First-principles data

Li<sub>7</sub>NbO<sub>6</sub> in R3 by GGA-PBE (remark: doubtful: it includes the strain energy of another functional's geometry) -> formation energy -2.13 eV per atom